Simulation summary

TlRuO4 (P21/c) by DFT-HSE06 => net magnetic moment 0.0 μB per atom
Nd2TiVO6 (C2/c) by DFT-r2SCAN => formation energy -3.4 eV per atom
MnCoB (Pnma) by DFT-PBEsol => net magnetic moment 0.0 μB per atom
ZnMn2SiS5 (Pmn21) by r2SCAN+rVV10 => largest atomic moment 4.33 μB, magnetisation 0.00 T, lead of parallel spins over the best other order -94 meV per magnetic atom
NbV7Te8 (C2/m) by r2SCAN+rVV10 => bulk modulus 71 GPa
LiGaTe2 (Pna21) by r2SCANh => net magnetic moment 0.0 μB per atom
SnW2Se6 (P3) by r2SCAN+rVV10 => formation energy -0.5 eV per atom
Cs2Ag2SiF12 (C2/m) by DFT-r2SCAN => density 4.04 g/cm³, energy above competing phases 11 meV/atom, cohesive energy 3.64 eV/atom
CaCuCoF7 (Imma) by r2SCAN+U => bulk modulus 69 GPa
AgScO2(10-17) slab (R-3m) by DFT-r2SCAN => ionization potential 4.9 eV
Ti3CrCo4Si4 (P-62m) by DFT-r2SCAN => volume 13 Å³ per atom
TcClF3 (P63/m) by r2SCAN+rVV10 => lead of parallel spins over the best other order -45 meV per magnetic atom
ScFe4Si2(120) slab (Pnnm) by DFT-r2SCAN => surface energy 2.2 J/m²
GeS5 (P1) by r2SCAN+rVV10 => formation energy -0.1 eV per atom
CuCoInO4 (Imma) by r2SCAN+U => formation energy -1.3 eV per atom
Al5BiP4 (Pm) by r2SCAN+rVV10 => volume 22 Å³ per atom
BiSbS3 (Pnma) by HSE06+D3 => calculated band gap 1.6 eV
Ir3Cu5 (Cmmm) by DFT-r2SCAN => net magnetic moment 0.3 μB per atom
Ca2RuIn (R-3m) by DFT-r2SCAN => formation energy -0.3 eV per atom
MgTi4Mn2 (R-3m) by DFT-r2SCAN => bulk modulus 78 GPa
Cu2HgSe2 (P21/c) by r2SCAN+rVV10 => net magnetic moment 0.0 μB per atom
MoMn2C (Pnma) by a learned potential, on a structure that the potential relaxed and DFT didn't => volume by a learned potential, on a structure that it relaxed and DFT didn't 10.44 Å³ per atom, formation energy by a learned potential, on a structure that it relaxed and DFT didn't 0.013 eV per atom, energy above rivals by a learned potential, on a structure that it relaxed and DFT didn't 106 meV per atom
Sc2NbO5 (Cmcm) by DFT-r2SCAN => density 4.14 g/cm³, energy above competing phases 91 meV/atom, cohesive energy 6.98 eV/atom
Y3TiO6 (Cmc21) by r2SCAN+U => volume 13 Å³ per atom
SnGe (Pnnm), (100) surface by DFT-r2SCAN => work function 4.6 eV
Na2HgSn (Cmcm) by DFT-r2SCAN => bulk modulus 20 GPa
SiS3 (P-1) by r2SCAN+rVV10 => volume 25 Å³ per atom
Cd2TeSe (P-4m2) by r2SCAN+rVV10 => volume 31 Å³ per atom
Mn5Co2Al (P4/nmm) by DFT-r2SCAN => largest atomic moment 3.48 μB, magnetisation 0.41 T, size of the spin polarisation at Fermi level 28 %, lead of parallel spins over the best other order -149 meV per magnetic atom
AgGaSn2Bi4 (Cm) by PET-MAD, harmonic, on a structure that the potential relaxed and DFT didn't => lowest optical phonon at Γ (negative if imaginary) by a learned potential 3 cm⁻¹, highest phonon at Γ without the LO shift by a learned potential 203 cm⁻¹, lowest phonon among the waves that double the cell (negative if imaginary) by a learned potential -46 cm⁻¹, most imaginary phonon (negative, or 0 if there is none) by a learned potential -46 cm⁻¹, top of the phonon spectrum by a learned potential 203 cm⁻¹
La2MoN3 (P21/m) by DFT-r2SCAN => formation energy -1.2 eV per atom
ZrTa2Zn (P4mm) by DFT-r2SCAN => volume 18 Å³ per atom